Calculated properties

tetragonal Cu$_3$HgZn$_2$GaSiTe$_8$ [P$\bar{4}$], temperature: 600, bands: hse06, carriers: holes, doping: 19 | perturbation theory (r2SCAN) | electronic relative permittivity ε$_{el}$ provided to AMSET: 11.2
triclinic Rh$_3$IrS$_6$ [P$\bar{1}$], temperature: 900, bands: hse06, carriers: holes, doping: 19 | perturbation theory (r2SCAN) | electronic relative permittivity ε$_{el}$ provided to AMSET: 19.6